We ran r2SCAN+rVV10 on polar orthorhombic (Pca21) Hf₀.₅Zr₀.₅O₂ with La on 6.25% of the cation sites and compensating vacancies on 1.56% of the O sites ((001) film, in-plane biaxial strain +2%, a single quasi-random Hf₁₅Zr₁₅La₂O₆₃ configuration) and found that its mean Z* of La is 4.27 e, its mean Z* of Hf is 5.23 e, its mean Z* of Zr is 5.28 e and its mean Z* of O is -2.64 e.
When monoclinic (P21/c) ZrO2 with La on 6.25% of the cation sites, Si on 3.12% of the cation sites and compensating vacancies on 1.56% of the O sites (stress-free, one quasi-random Zr29La2SiO63 cell) is calculated with r2SCAN+rVV10 (remark: the monoclinic phase is strongly distorted), the mean Z* of La is 4.26 e, the mean Z* of Zr is 5.26 e, the mean Z* of Si is 4.03 e and the mean Z* of O is -2.62 e.
We ran r2SCAN+rVV10 on Pca2_1 ZrO₂ with 12.5 cat.% La clustered on adjacent cation sites and compensating V_O on 3.12% of O sites (fully relaxed Zr₂₈La₄O₆₂ supercell) (remark: the polar phase is strongly distorted) and found that its mean Z* of La is 4.27 e, its mean Z* of Zr is 5.35 e and its mean Z* of O is -2.69 e.
We ran r2SCAN+rVV10 on La,Ta-codoped polar orthorhombic ZrO₂ (Pca2₁) with 3.12% La and 3.12% Ta on the cation sites (zero external stress, random alloy modelled by one Zr₃₀LaTaO₆₄ SQS) and found that its mean Z* of La is 4.36 e, its mean Z* of Zr is 5.38 e, its mean Z* of Ta is 6.30 e and its mean Z* of O is -2.69 e.
We ran r2SCAN+rVV10 on La-doped, O-deficient tetragonal ZrO₂ (P42/nmc) with La on 6.25% of cation sites and compensating vacancies on 1.56% of O sites (0% biaxial strain relative to the polar phase's (001) plane, lowest-energy orientation for this phase, one Zr₃₀La₂O₆₃ SQS cell) and found that its mean Z* of La is 4.27 e, its mean Z* of Zr is 5.40 e and its mean Z* of O is -2.71 e.
When monoclinic (P21/c) HfO2 with La on 6.25% of the cation sites and Ta on 6.25% of the cation sites (stress-free, one quasi-random Hf28La2Ta2O64 cell) is calculated with r2SCAN+rVV10, the mean Z* of La is 4.32 e, the mean Z* of Hf is 5.17 e, the mean Z* of Ta is 6.22 e and the mean Z* of O is -2.59 e.
When P21/c monoclinic Hf₀.₅Zr₀.₅O₂ with cation-site La (6.25%) and anion-site F (3.12%) (zero external stress, random alloy modelled by one Hf₁₅Zr₁₅La₂O₆₂F₂ SQS) is calculated with r2SCAN+rVV10, the mean Z* of La is 4.35 e, the mean Z* of Hf is 5.17 e, the mean Z* of Zr is 5.23 e, the mean Z* of O is -2.61 e and the mean Z* of F is -1.56 e.
We ran r2SCAN+rVV10 on monoclinic (P21/c) HfO2 with La on 6.25% of the cation sites and compensating vacancies on 1.56% of the O sites (clamped to the polar phase's (001) plane at -3% biaxial strain, in its own lowest orientation, one quasi-random Hf30La2O63 cell) and found that its mean Z* of La is 4.34 e, its mean Z* of Hf is 5.13 e and its mean Z* of O is -2.58 e.
When monoclinic (P21/c) ZrO2 with La on 6.25% of the cation sites, Ce on 3.12% of the cation sites and compensating vacancies on 1.56% of the O sites (stress-free, one quasi-random Zr29La2CeO63 cell) is calculated with r2SCAN+rVV10, the mean Z* of La is 4.31 e, the mean Z* of Zr is 5.30 e, the mean Z* of Ce is 5.50 e and the mean Z* of O is -2.66 e.